interstitial hydrogen in amorphous indium gallium zinc oxide (In:Ga:Zn = 2:1:2), charge +1, as a hydroxyl whose O is bonded to Zn at 2.09 Å, In at 2.19 Å, In at 2.20 Å, with the next O 1.64 Å from H by r2SCAN meta-GGA (remark: a learned potential made the glass; this method's wavenumbers just missed their lab check) -> ω(O-H), harmonic stretch 3016 cm^-1, r(O–H) 0.998 angstrom, net charge on H by Bader partitioning 0.61 e
short-circuited TiN(110)/Hf₀.₅Zr₀.₅O₂(001)/TiN(110) capacitor with a ferroelectric Pca2_1 film, 8 cation planes thick, ordered alloy, rock-salt TiN strained to fit the film, abrupt single-domain model, polarization counted from cubic fluorite, planes counted from the interface that the polarization points away from by r²SCAN+rVV10 (remark: not checked against measurements) -> local density of states at the Fermi energy in cation plane 1 0.039 per eV per cation, local density of states at the Fermi energy in cation plane 2 0.0020 per eV per cation, local density of states at the Fermi energy in cation plane 3 0.00017 per eV per cation, local density of states at the Fermi energy in cation plane 4 2.2e-05 per eV per cation, local density of states at the Fermi energy in cation plane 5 8.1e-05 per eV per cation, local density of states at the Fermi energy in cation plane 6 0.00092 per eV per cation
XeF₂/Ge(100)-(2×1)-H (one H bonded to each dimer atom), coverage 0.78 per nm², intact by r²SCAN+rVV10 (remark: at best metastable, as a reacted form is lower in r2SCAN+rVV10) -> net Bader charge of the adsorbate -0.08 e, vacuum level shift upon adsorption 0.07 eV
bare Ru(0001) slab, trimethylaluminium adsorbed on a full inhibitor layer of bis(dimethylamino)dimethylsilane (bound by SiMe2(NMe2)2 → SiC6H17N2* + ½ H2; 1.9 per nm²), less one molecule per cell,, 1.57 nm² cell by transition-state theory on optB88-vdW//r²SCAN+rVV10 (remark: not checked against measurements; with estimated vibrations) -> Arrhenius activation energy of molecular desorption at 250 °C 1.64 eV, log10 k_des (k_des in s⁻¹) for desorption of the intact molecule at 150 °C -1.0, log10 k_des (k_des in s⁻¹) for desorption of the intact molecule at 250 °C 2.7, log10 k_des (k_des in s⁻¹) for desorption of the intact molecule at 350 °C 5.2